Calculated properties

## ScBiS3 (space group R3c, No. 161)
PET-OMAD-S (machine-learned potential) results
softest optical mode frequency at q = 0 (negative if unstable): 57.48 cm-1

## ZnIn2SnO6 (space group R3), -1.2% uniaxial strain along [0001]
PBEsol results
softest optical mode frequency at q = 0 (negative if unstable): 113.1 cm-1

## CdGa2Se4 (space group P-42m, No. 111), with the lattice vectors of CdGa2S4
PBEsol results
softest optical mode frequency at q = 0 (negative if unstable): 47.11 cm-1
average high-frequency dielectric constant: 8.400
zero-frequency electronic refractive index (directional average): 2.898
optical anisotropy Δn (ne − no): -0.031
experiment: unstrained CdGa2Se4 (I-4): electronic permittivity 6.2 (along c)

## SbNbO4 (space group Cmc21, No. 36), biaxially strained by -0.8% in the (001) plane
PBEsol results
softest optical mode frequency at q = 0 (negative if unstable): 58.66 cm-1

## LaAl2Si2 (space group P-3m1, No. 164), biaxially strained by +1% in the (0001) plane
PET-MAD-S 1.6 (machine-learned potential) results
softest optical mode frequency at q = 0 (negative if unstable): 122.2 cm-1

## In5GaP5Sb (space group Pmm2, No. 25)
r2SCAN results
softest optical mode frequency at q = 0 (negative if unstable): 35.88 cm-1
direction-averaged lattice contribution to the thermal conductivity at 300 K: 13.93 W/m·K
orientation-averaged phonon thermal conductivity at 300 K for isotopically pure material: 14.05 W/m·K

## Ge2TiNbO6 (space group R3, No. 146)
rVV10 results
softest optical mode frequency at q = 0 (negative if unstable): 87.73 cm-1

## RbLi2VO4 (space group I-42m, No. 121)
r2SCAN results
softest optical mode frequency at q = 0 (negative if unstable): 100.1 cm-1
average high-frequency dielectric constant: 3.047
zero-frequency electronic refractive index (directional average): 1.746
optical anisotropy Δn (ne − no): 0.039

## KIrS2 (space group R3m, No. 160), uniaxially strained by +1.5% along [0001]
PBEsol results
softest optical mode frequency at q = 0 (negative if unstable): 100.4 cm-1

## BaWAs3 (space group C2/m, No. 12)
PET-OMAD-S (machine-learned potential) results
softest optical mode frequency at q = 0 (negative if unstable): 56.92 cm-1

## Tl2SnZn2Te4 (space group C2/m, No. 12)
r2SCAN results
softest optical mode frequency at q = 0 (negative if unstable): 25.65 cm-1

## ZnSnCl6 (space group R-3, No. 148)
PBEsol results
softest optical mode frequency at q = 0 (negative if unstable): 63.00 cm-1
average high-frequency dielectric constant: 4.520
zero-frequency electronic refractive index (directional average): 2.126

## Sr2Ca2Sb2S (space group I4/mmm, No. 139), with the lattice vectors of Sr2Ca2Bi2S
LDA results
softest optical mode frequency at q = 0 (negative if unstable): 46.25 cm-1

## ZrPtNi4 (space group F-43m, No. 216), under 5 GPa
HSE06 results
softest optical mode frequency at q = 0 (negative if unstable): 132.7 cm-1

## Rb2CdF2Cl2 (space group I4/mmm, No. 139)
HSE06 results
softest optical mode frequency at q = 0 (negative if unstable): 52.82 cm-1

## baddeleyite-type NbNO (space group P21/c), +1.5% biaxial strain in the (010) plane
r2SCAN+D3(BJ) results
softest optical mode frequency at q = 0 (negative if unstable): 153.4 cm-1
average high-frequency dielectric constant: 9.329
zero-frequency electronic refractive index (directional average): 3.054

## YIn2GaN4 (space group P-42m, No. 111), with the lattice vectors of YScIn2N4
r2SCAN results
softest optical mode frequency at q = 0 (negative if unstable): 122.3 cm-1

## Ta4AlGe (space group I422, No. 97)
vdW-DF2 results
softest optical mode frequency at q = 0 (negative if unstable): 84.95 cm-1

## Gd3ScO (space group Pm-3m, No. 221), biaxially strained by -1.2% in the (001) plane
r2SCAN results
remark: not the ground state
softest optical mode frequency at q = 0 (negative if unstable): 85.27 cm-1

## ordered Sn0.5Ge0.5Se0.5Te0.5 (space group P4mm, No. 99), under 1.5 GPa
PBEsol results
softest optical mode frequency at q = 0 (negative if unstable): 37.40 cm-1

## AgAl3 (space group Pmmm, No. 47), with the lattice vectors of NiAl3
PBEsol results
softest optical mode frequency at q = 0 (negative if unstable): 144.5 cm-1

## L12 ZrAl3, under 3 GPa
HSE06 results
softest optical mode frequency at q = 0 (negative if unstable): 228.3 cm-1

## SrMgIn2 (space group Fm-3m, No. 225)
LDA results
softest optical mode frequency at q = 0 (negative if unstable): 78.98 cm-1

## W2Al (space group I4/mcm, No. 140)
PBEsol results
softest optical mode frequency at q = 0 (negative if unstable): 93.16 cm-1
phonon-limited basal-plane resistivity at 300 K: 84.39 uOhm cm
ρph(300 K) along c: 33.82 uOhm cm
λ: 0.617
electronic mean free path at T = 300 K: 2.805 nm

## ordered Mg0.4Hg0.6Se0.6Te0.4 (space group R3m, No. 160)
PBEsol results
softest optical mode frequency at q = 0 (negative if unstable): 16.55 cm-1

## Zn2ZrO4 (space group Imma, No. 74)
r2SCAN results
softest optical mode frequency at q = 0 (negative if unstable): 44.77 cm-1
average high-frequency dielectric constant: 4.266
zero-frequency electronic refractive index (directional average): 2.066

## Cs2TaSBr5 (space group I4mm)
PBEsol results
softest optical mode frequency at q = 0 (negative if unstable): 30.30 cm-1
average high-frequency dielectric constant: 3.886
zero-frequency electronic refractive index (directional average): 1.971
optical anisotropy Δn (ne − no): -0.009

## AuInPd2 (space group Pmm2, No. 25)
HSE06 results
softest optical mode frequency at q = 0 (negative if unstable): 70.65 cm-1

## orthorhombic CaF2
r2SCAN results
softest optical mode frequency at q = 0 (negative if unstable): 89.52 cm-1

## ordered Ga0.2Al0.8N (space group R3m, No. 160), under 2 GPa
r2SCAN results
remark: doubtful: the differences between the cells may be largely numerical noise or rounding
softest optical mode frequency at q = 0 (negative if unstable): 112.3 cm-1

## Cd4Hg2S3TeSe2 (space group Cm)
SevenNet-0 (machine-learned potential) results
softest optical mode frequency at q = 0 (negative if unstable): 24.38 cm-1

## Ta4FeCo (space group I422), +4.5% shear strain between [110] and [001]
SevenNet-0 (machine-learned potential) results
softest optical mode frequency at q = 0 (negative if unstable): 80.56 cm-1